1. adsorbate-free β-Ga2O3(010), etch step *Ga + *OH + HBr(g) → *Ga-Br + H2O(g) (HBr turning OH into H2O; once the site has reacted with 1 HBr), periodic slab with a lateral area of 1.37 nm²: RPBE//r²SCAN+rVV10 (remark: not checked against measurements; the surface is metastable, as it has a lower form) adsorption energy before reaction (negative if bound) -0.07 eV, reaction energy (from the separated reactants to the separated products) 0.01 eV, reaction energy (from the separated reactants to the adsorbed products, before desorption) -0.63 eV
2. hydroxylated α-Al2O3 (0001) with a bridging OH density of 15.3 nm⁻², reaction O-WF5* + H2O → O-WF4(OH)* + HF (co-reactant's ligand exchange; following O-H* + WF6 → O-WF5* + HF; the grafted W is bonded to one O of the surface), periodic cell with a 1.37 nm² cross section: HSE06-D3(BJ)//r²SCAN+rVV10 (remark: not checked against measurements) adsorption energy before reaction (negative if bound) -0.66 eV, reaction energy (from the separated reactants to the separated products, at the best site found) -0.07 eV
3. β-Si3N4(10-10) with NH2 at 4.5 × 10¹⁴ cm⁻² and NH at 4.5 × 10¹⁴ cm⁻², reaction N-H* + WF6 → N-WF5* + HF (first ligand exchange), periodic cell with a 1.32 nm² cross section: HSE06-D3(BJ)//r²SCAN+rVV10 with a ωB97M-V cluster correction (remark: not checked against measurements; includes a rearrangement of the surface; other bonds change too) adsorption energy before reaction (negative if bound) -1.27 eV
4. α-cristobalite SiO2(101) surface with 4.9 single silanol groups/nm², reaction O-AlEt2* + H2O2 → O-AlEt(OOH)* + C2H6 (co-reactant's ligand exchange; following O-H* + AlEt3 → O-AlEt2* + C2H6; the grafted Al is bonded to one O and one OH of the surface), periodic cell with a 1.63 nm² cross section: HSE06-D3(BJ)//r²SCAN+rVV10 with a ωB97M-V cluster correction (remark: not checked against measurements; includes a rearrangement of the surface) adsorption energy before reaction (negative if bound) -0.86 eV
5. H/GaN(0001), with the reaction site excluded from the H coverage, reaction N2H4(g) + Cl* → N2H3* + HCl(g) (exchange with a surface group; the molecule's H atom bonds to the surface group's Cl atom, and the rest of the molecule stays on the surface) at a surface Ga atom, H on 3 of every 4 surface atoms, including a neighbouring Ga, 1.05 nm² slab cell: RPBE//r²SCAN+rVV10 (remark: not checked against measurements) adsorption energy before reaction (negative if bound) -1.34 eV, reaction energy (from the separated reactants to the separated products) 0.26 eV
6. amorphous Ta2O5 with 4.7 OH per nm², reaction O-Ta(NMe2)4* + H2O → O-Ta(NMe2)3(OH)* + HNMe2 (co-reactant's ligand exchange; following O-H* + Ta(NMe2)5 → O-Ta(NMe2)4* + HNMe2; the grafted Ta is bonded to one O and one OH of the surface), 1.27 nm² cell: HSE06-D3(BJ)//r²SCAN+rVV10 (remark: not checked against measurements; one patch of a glass that a learned potential made) adsorption energy before reaction (negative if bound) -0.10 eV, reaction energy (from the separated reactants to the separated products) 0.03 eV, reaction energy (from the separated reactants to the separated products, at the best site found) -0.75 eV, reaction energy (from the separated reactants to the adsorbed products, before desorption) -0.82 eV, desorption energy of the gaseous product 0.85 eV
7. ZrF4 in amorphous form, ligand transfer F* + Si(CH3)4 → CH3* + SiF(CH3)3, which hands CH3 to a top Zr atom (originally bonded to 6 F), lateral cell area of 1.39 nm²: RPBE//r²SCAN+rVV10 (remark: not checked against measurements; one site of one small amorphous model) adsorption energy before reaction (negative if bound) 0.34 eV, reaction energy (from the separated reactants to the separated products) 0.86 eV, reaction energy (from the separated reactants to the adsorbed products, before desorption) 0.93 eV, desorption energy of the gaseous product -0.06 eV
8. H-terminated Ge(001)-(2×1), reaction Ge2H6(g) + H* → GeH3* + GeH4(g) (exchange with a surface group; the molecule's Ge atom gives one of its own H atoms to the leaving group, and takes the surface's) at a surface Sn atom next to Ge, 2.56 nm² slab cell: rev-vdW-DF2//r²SCAN+rVV10 (remark: not checked against measurements) adsorption energy before reaction (negative if bound) -0.31 eV, reaction energy (from the separated reactants to the separated products, at the best site found) -0.40 eV
9. hydroxylated MgO(111), with 13.1 bridging OH per nm², reaction O-H* + Si2Cl6 → O-Si(SiCl3)Cl2* + HCl (first ligand exchange; SiCl3 = trichlorosilyl), periodic cell with a 0.91 nm² cross section: RPBE//r²SCAN+rVV10 (remark: not checked against measurements; includes a rearrangement of the surface; that state lies past the path's highest saddle) adsorption energy before reaction (negative if bound) 0.36 eV
10. otherwise H-covered Si(110), reaction SiH3Cl(g) → SiH3* + Cl* (dissociative adsorption) at two top atoms that face each other across a trough (bare Si and bare Si), 1.25 nm² cell: HSE06-D3(BJ)//r²SCAN+rVV10 (remark: not checked against measurements) adsorption energy before reaction (negative if bound) -0.37 eV, reaction energy (from the separated reactants to the product) -2.53 eV
11. 2×1-reconstructed Si0.5Ge0.5(100) surface, one Cl per dimer atom, etch step (*Ge)SiCl3 + Cl(g) → *Ge• + SiCl4(g) (Cl• breaking the last Si-Ge back bond, from the Si side; once the site has reacted with 2 Cl2), at a site where one Si atom starts bonded to Cl at 2.07, Cl at 2.07, Cl at 2.09, Cl at 2.68, Ge at 2.55 Å, 1.22 nm² cell: r²SCAN+rVV10 (remark: not checked against measurements; includes the strain of a crowded layer; one random arrangement of the alloy; without the halogen atom's spin-orbit coupling) adsorption energy before reaction (negative if bound) -0.40 eV
12. otherwise hydrogen-terminated diamond(110), reaction C2H2(g) → C2H2* (addition to dangling bonds; one C atom bonds to each site) at two top atoms that face each other across a trough (bare C and bare C), 1.07 nm² slab cell: HSE06-D3(BJ)//r²SCAN+rVV10 (remark: not checked against measurements) adsorption energy before reaction (negative if bound) -0.28 eV, reaction energy (from the separated reactants to the product) -4.98 eV